First-principles data

Ti5Cd4C3 in R-3m was studied in phonons alone in PBEsol, at 300 K, where its electronic mean free path ℓ at T = 300 K equals 10.6 nm. the iridium tantalum oxide Ir5Ta9O30 in No. 5 was studied in r2SCANh, where its ε_∞ equals 6.16, its frequency of the softest optical mode at the Brillouin-zone center equals 64 1/cm and its ω_max(Γ) with LO–TO splitting equals 863 1/cm. Na2NiSnO4 in C2/m (temperature: 300) was studied in Boltzmann equation in PET-OMat, on a structure that the potential relaxed and DFT didn't, where its off-diagonal fraction κ_OD/κ_L at 300 K (phonon Boltzmann transport, MLFF) equals 18.43 %, its relative contribution of four-phonon processes to the scattering of heat-carrying modes at 300 K, from the Boltzmann transport equation with a machine-learned potential equals 5.2 %, its phonon mean free path at which the normalized cumulative κ_L reaches 0.5 (BTE with an MLFF, T = 300 K) equals 24.3 nm, its a-axis lattice thermal conductivity at 300 K (BTE, machine-learned potential) equals 4.06 W/m·K, its lattice thermal conductivity κ_b at 300 K from BTE calculations with an ML potential equals 3.60 W/m·K and its κ_L,c(300 K) from MLIP + phonon BTE equals 3.30 W/m·K. HfIrSn in F-43m was studied in DFT-r2SCAN, where its shear modulus of elasticity equals 49.3 GPa and its modulus of elasticity equals 134 GPa. the gadolinium gold oxide GdAu3O6 in No. 15 was studied in r2SCANh, where its E_g (r2SCANh) equals 2.47 eV. Within r2SCAN+D4, MgSb2Te4 in R-3m is found to have a calculated bandgap energy of 0.64 eV. the cobalt beryllium boride CoBe4B in No. 160 was studied in DFT-r2SCAN, where its net magnetic moment μ equals 0.00 μ_B/atom. Within r2SCAN+rVV10, sulvanite-type Cu3VTe4 in P-43m (temperature: 300) is found to have a κ_L along c at 300 K (r2SCAN-BTE) of 6.91 W/m·K. KHgC4 in P6/mmm was studied in DFT-r2SCAN, where its shear modulus of elasticity equals 43 GPa and its modulus of elasticity equals 105 GPa. Within DFT-r2SCAN, W3O6(BO3)2 in No. 147 is found to have a cell volume per atom of 12.7 Å³ per atom. Within OFR2, the chromium iridium nitride Cr3IrN in No. 221 is found to have a largest local moment of 1.61 Bohr magnetons, a magnetic polarization J of 0.18 T and a magnitude of the spin polarization at the Fermi level of 11 %. Within DFT-PBEsol, NaLa2Si2SBr in No. 160 is found to have a net magnetic moment μ of 0.00 μ_B/atom.